At the binary-encounter-Bethe (BEB) theory on Hartree-Fock orbitals with an ωB97M-V threshold level, gaseous BH3(NMe3) (name: trihydrido(trimethylamine)boron) (remark: not checked against measurements) shows a σ_ion (total, electron impact, 12 eV) of 0.554 Å², a σ_ion (total, electron impact, 15 eV) of 1.68 Å², a σ_ion (total, electron impact, 20 eV) of 4.51 Å², a σ_ion (total, electron impact, 30 eV) of 9.00 Å², a σ_ion (total, electron impact, 50 eV) of 12.7 Å² and a σ_ion (total, electron impact, 70 eV) of 13.5 Å².

At the binary-encounter-Bethe (BEB) theory on Hartree-Fock orbitals with an ωB97M-V threshold level, gaseous TaCl5(py) (name: pentachloro(pyridine)tantalum) (remark: not checked against measurements; Hartree-Fock's electronic state may differ from DFT's) shows a σ_ion (total, electron impact, 12 eV) of 0.301 Å², a σ_ion (total, electron impact, 15 eV) of 3.17 Å², a σ_ion (total, electron impact, 20 eV) of 9.97 Å², a σ_ion (total, electron impact, 30 eV) of 19.6 Å², a σ_ion (total, electron impact, 50 eV) of 27.9 Å² and a σ_ion (total, electron impact, 70 eV) of 29.6 Å².

At the binary-encounter-Bethe (BEB) theory on Hartree-Fock orbitals with an ωB97M-V threshold level, gaseous CFCl (name: chlorofluoromethylene) (remark: not checked against measurements) shows a σ_ion (total, electron impact, 12 eV) of 0.0962 Å², a σ_ion (total, electron impact, 15 eV) of 0.516 Å², a σ_ion (total, electron impact, 20 eV) of 1.53 Å², a σ_ion (total, electron impact, 30 eV) of 3.26 Å², a σ_ion (total, electron impact, 50 eV) of 4.92 Å² and a σ_ion (total, electron impact, 70 eV) of 5.43 Å².

According to binary-encounter-Bethe (BEB) theory on Hartree-Fock orbitals with an ωB97M-V threshold, gaseous ZnHMe (name: hydrido(methyl)zinc) (remark: not checked against measurements) has a σ_ion (total, electron impact, 12 eV) of 0.294 Å², a σ_ion (total, electron impact, 15 eV) of 1.03 Å², a σ_ion (total, electron impact, 20 eV) of 2.49 Å², a σ_ion (total, electron impact, 30 eV) of 4.48 Å², a σ_ion (total, electron impact, 50 eV) of 6.07 Å² and a σ_ion (total, electron impact, 70 eV) of 6.41 Å².

At the binary-encounter-Bethe (BEB) theory on Hartree-Fock orbitals with an ωB97M-V threshold level, gaseous MoO2Cl2(NMe3) (name: dichlorodioxo(trimethylamine)molybdenum) (remark: not checked against measurements; Hartree-Fock's electronic state may differ from DFT's) shows a σ_ion (total, electron impact, 12 eV) of 0.184 Å², a σ_ion (total, electron impact, 15 eV) of 1.56 Å², a σ_ion (total, electron impact, 20 eV) of 5.98 Å², a σ_ion (total, electron impact, 30 eV) of 13.1 Å², a σ_ion (total, electron impact, 50 eV) of 19.6 Å² and a σ_ion (total, electron impact, 70 eV) of 21.4 Å².

According to binary-encounter-Bethe (BEB) theory on Hartree-Fock orbitals with an ωB97M-V threshold, gaseous C2HF3 (name: trifluoroethylene) (remark: not checked against measurements) has a σ_ion (total, electron impact, 12 eV) of 0.154 Å², a σ_ion (total, electron impact, 15 eV) of 0.429 Å², a σ_ion (total, electron impact, 20 eV) of 0.936 Å², a σ_ion (total, electron impact, 30 eV) of 2.68 Å², a σ_ion (total, electron impact, 50 eV) of 4.83 Å² and a σ_ion (total, electron impact, 70 eV) of 5.76 Å².

According to binary-encounter-Bethe (BEB) theory on Hartree-Fock orbitals with an ωB97M-V threshold, gaseous GaHCl2 (name: dichlorohydridogallium) (remark: not checked against measurements) has a σ_ion (total, electron impact, 12 eV) of 0.0698 Å², a σ_ion (total, electron impact, 15 eV) of 1.16 Å², a σ_ion (total, electron impact, 20 eV) of 3.54 Å², a σ_ion (total, electron impact, 30 eV) of 6.54 Å², a σ_ion (total, electron impact, 50 eV) of 8.90 Å² and a σ_ion (total, electron impact, 70 eV) of 9.34 Å².

At the binary-encounter-Bethe (BEB) theory on Hartree-Fock orbitals with an ωB97M-V threshold level, gaseous GaF2I (name: difluoroiodogallium) (remark: not checked against measurements) shows a σ_ion (total, electron impact, 12 eV) of 0.307 Å², a σ_ion (total, electron impact, 15 eV) of 1.33 Å², a σ_ion (total, electron impact, 20 eV) of 3.07 Å², a σ_ion (total, electron impact, 30 eV) of 5.71 Å², a σ_ion (total, electron impact, 50 eV) of 7.94 Å² and a σ_ion (total, electron impact, 70 eV) of 8.56 Å².

At the binary-encounter-Bethe (BEB) theory on Hartree-Fock orbitals with an ωB97M-V threshold level, gaseous IF6 (name: iodine hexafluoride) (remark: not checked against measurements; its ionization threshold is unsure) shows a σ_ion (total, electron impact, 12 eV) of 0.0228 Å², a σ_ion (total, electron impact, 15 eV) of 0.104 Å², a σ_ion (total, electron impact, 20 eV) of 0.374 Å², a σ_ion (total, electron impact, 30 eV) of 2.78 Å², a σ_ion (total, electron impact, 50 eV) of 5.97 Å² and a σ_ion (total, electron impact, 70 eV) of 7.52 Å².

According to binary-encounter-Bethe (BEB) theory on Hartree-Fock orbitals with an ωB97M-V threshold, gaseous H2O2 (name: hydrogen peroxide) (remark: not checked against measurements) has a σ_ion (total, electron impact, 12 eV) of 0.0237 Å², a σ_ion (total, electron impact, 15 eV) of 0.231 Å², a σ_ion (total, electron impact, 20 eV) of 0.772 Å², a σ_ion (total, electron impact, 30 eV) of 1.95 Å², a σ_ion (total, electron impact, 50 eV) of 3.17 Å² and a σ_ion (total, electron impact, 70 eV) of 3.64 Å².

At the binary-encounter-Bethe (BEB) theory on Hartree-Fock orbitals with an ωB97M-V threshold level, gaseous SnH3Me (name: trihydrido(methyl)tin) (remark: not checked against measurements) shows a σ_ion (total, electron impact, 12 eV) of 0.206 Å², a σ_ion (total, electron impact, 15 eV) of 1.39 Å², a σ_ion (total, electron impact, 20 eV) of 3.54 Å², a σ_ion (total, electron impact, 30 eV) of 6.30 Å², a σ_ion (total, electron impact, 50 eV) of 8.07 Å² and a σ_ion (total, electron impact, 70 eV) of 8.17 Å².

According to binary-encounter-Bethe (BEB) theory on Hartree-Fock orbitals with an ωB97M-V threshold, gaseous IrCl4 (name: iridium tetrachloride) (remark: not checked against measurements; Hartree-Fock's electronic state may differ from DFT's) has a σ_ion (total, electron impact, 12 eV) of 0.0550 Å², a σ_ion (total, electron impact, 15 eV) of 1.28 Å², a σ_ion (total, electron impact, 20 eV) of 4.97 Å², a σ_ion (total, electron impact, 30 eV) of 10.2 Å², a σ_ion (total, electron impact, 50 eV) of 14.7 Å² and a σ_ion (total, electron impact, 70 eV) of 15.7 Å².

According to binary-encounter-Bethe (BEB) theory on Hartree-Fock orbitals with an ωB97M-V threshold, gaseous Bi(OH)3 (name: trihydroxobismuth) (remark: not checked against measurements) has a σ_ion (total, electron impact, 12 eV) of 0.147 Å², a σ_ion (total, electron impact, 15 eV) of 0.789 Å², a σ_ion (total, electron impact, 20 eV) of 2.55 Å², a σ_ion (total, electron impact, 30 eV) of 5.41 Å², a σ_ion (total, electron impact, 50 eV) of 8.04 Å² and a σ_ion (total, electron impact, 70 eV) of 8.86 Å².

According to binary-encounter-Bethe (BEB) theory on Hartree-Fock orbitals with an ωB97M-V threshold, gaseous NbCl4(NHMe) (name: tetrachloro(methylamido)niobium) (remark: not checked against measurements; Hartree-Fock's electronic state may differ from DFT's) has a σ_ion (total, electron impact, 12 eV) of 0.237 Å², a σ_ion (total, electron impact, 15 eV) of 2.00 Å², a σ_ion (total, electron impact, 20 eV) of 6.88 Å², a σ_ion (total, electron impact, 30 eV) of 13.6 Å², a σ_ion (total, electron impact, 50 eV) of 19.2 Å² and a σ_ion (total, electron impact, 70 eV) of 20.4 Å².

At the binary-encounter-Bethe (BEB) theory on Hartree-Fock orbitals with an ωB97M-V threshold level, gaseous GaFBr2 (name: dibromofluorogallium) (remark: not checked against measurements) shows a σ_ion (total, electron impact, 12 eV) of 0.0882 Å², a σ_ion (total, electron impact, 15 eV) of 1.42 Å², a σ_ion (total, electron impact, 20 eV) of 3.94 Å², a σ_ion (total, electron impact, 30 eV) of 7.25 Å², a σ_ion (total, electron impact, 50 eV) of 9.92 Å² and a σ_ion (total, electron impact, 70 eV) of 10.5 Å².

At the binary-encounter-Bethe (BEB) theory on Hartree-Fock orbitals with an ωB97M-V threshold level, gaseous AlCl3(AsH3) (name: (arsine)trichloroaluminium) (remark: not checked against measurements) shows a σ_ion (total, electron impact, 12 eV) of 0.146 Å², a σ_ion (total, electron impact, 15 eV) of 1.97 Å², a σ_ion (total, electron impact, 20 eV) of 6.25 Å², a σ_ion (total, electron impact, 30 eV) of 11.7 Å², a σ_ion (total, electron impact, 50 eV) of 15.8 Å² and a σ_ion (total, electron impact, 70 eV) of 16.4 Å².

According to binary-encounter-Bethe (BEB) theory on Hartree-Fock orbitals with an ωB97M-V threshold, gaseous BF3(thf) (name: trifluoro(tetrahydrofuran)boron) (remark: not checked against measurements) has a σ_ion (total, electron impact, 12 eV) of 0.0284 Å², a σ_ion (total, electron impact, 15 eV) of 0.363 Å², a σ_ion (total, electron impact, 20 eV) of 2.33 Å², a σ_ion (total, electron impact, 30 eV) of 6.94 Å², a σ_ion (total, electron impact, 50 eV) of 11.9 Å² and a σ_ion (total, electron impact, 70 eV) of 13.7 Å².

At the binary-encounter-Bethe (BEB) theory on Hartree-Fock orbitals with an ωB97M-V threshold level, gaseous BrNO (name: nitrosyl bromide) (remark: not checked against measurements) shows a σ_ion (total, electron impact, 12 eV) of 0.326 Å², a σ_ion (total, electron impact, 15 eV) of 1.38 Å², a σ_ion (total, electron impact, 20 eV) of 2.76 Å², a σ_ion (total, electron impact, 30 eV) of 4.73 Å², a σ_ion (total, electron impact, 50 eV) of 6.39 Å² and a σ_ion (total, electron impact, 70 eV) of 6.76 Å².

According to binary-encounter-Bethe (BEB) theory on Hartree-Fock orbitals with an ωB97M-V threshold, gaseous BCl2(NCO) (name: dichloro(isocyanato)borane) (remark: not checked against measurements) has a σ_ion (total, electron impact, 12 eV) of 0.0400 Å², a σ_ion (total, electron impact, 15 eV) of 0.802 Å², a σ_ion (total, electron impact, 20 eV) of 3.00 Å², a σ_ion (total, electron impact, 30 eV) of 6.65 Å², a σ_ion (total, electron impact, 50 eV) of 10.0 Å² and a σ_ion (total, electron impact, 70 eV) of 11.0 Å².

According to binary-encounter-Bethe (BEB) theory on Hartree-Fock orbitals with an ωB97M-V threshold, gaseous GeH3(OH) (name: hydroxygermane) (remark: not checked against measurements) has a σ_ion (total, electron impact, 12 eV) of 0.0978 Å², a σ_ion (total, electron impact, 15 eV) of 0.666 Å², a σ_ion (total, electron impact, 20 eV) of 2.02 Å², a σ_ion (total, electron impact, 30 eV) of 4.08 Å², a σ_ion (total, electron impact, 50 eV) of 5.70 Å² and a σ_ion (total, electron impact, 70 eV) of 6.05 Å².

At the binary-encounter-Bethe (BEB) theory on Hartree-Fock orbitals with an ωB97M-V threshold level, gaseous SbH2F (name: fluorodihydridoantimony) (remark: not checked against measurements) shows a σ_ion (total, electron impact, 12 eV) of 0.303 Å², a σ_ion (total, electron impact, 15 eV) of 0.990 Å², a σ_ion (total, electron impact, 20 eV) of 2.25 Å², a σ_ion (total, electron impact, 30 eV) of 4.10 Å², a σ_ion (total, electron impact, 50 eV) of 5.47 Å² and a σ_ion (total, electron impact, 70 eV) of 5.72 Å².

At the binary-encounter-Bethe (BEB) theory on Hartree-Fock orbitals with an ωB97M-V threshold level, gaseous GaBr3(OMe2) (name: tribromo(dimethyl ether)gallium) (remark: not checked against measurements) shows a σ_ion (total, electron impact, 12 eV) of 0.773 Å², a σ_ion (total, electron impact, 15 eV) of 3.62 Å², a σ_ion (total, electron impact, 20 eV) of 8.41 Å², a σ_ion (total, electron impact, 30 eV) of 14.8 Å², a σ_ion (total, electron impact, 50 eV) of 19.9 Å² and a σ_ion (total, electron impact, 70 eV) of 20.8 Å².

At the binary-encounter-Bethe (BEB) theory on Hartree-Fock orbitals with an ωB97M-V threshold level, gaseous TiCl3(OSiMe3) (name: trichloro(trimethylsiloxo)titanium) (remark: not checked against measurements; Hartree-Fock's electronic state may differ from DFT's) shows a σ_ion (total, electron impact, 12 eV) of 0.271 Å², a σ_ion (total, electron impact, 15 eV) of 1.97 Å², a σ_ion (total, electron impact, 20 eV) of 7.72 Å², a σ_ion (total, electron impact, 30 eV) of 15.8 Å², a σ_ion (total, electron impact, 50 eV) of 22.6 Å² and a σ_ion (total, electron impact, 70 eV) of 24.1 Å².

At the binary-encounter-Bethe (BEB) theory on Hartree-Fock orbitals with an ωB97M-V threshold level, gaseous BH2Br (name: bromoborane) (remark: not checked against measurements) shows a σ_ion (total, electron impact, 12 eV) of 0.182 Å², a σ_ion (total, electron impact, 15 eV) of 1.05 Å², a σ_ion (total, electron impact, 20 eV) of 2.74 Å², a σ_ion (total, electron impact, 30 eV) of 4.91 Å², a σ_ion (total, electron impact, 50 eV) of 6.41 Å² and a σ_ion (total, electron impact, 70 eV) of 6.56 Å².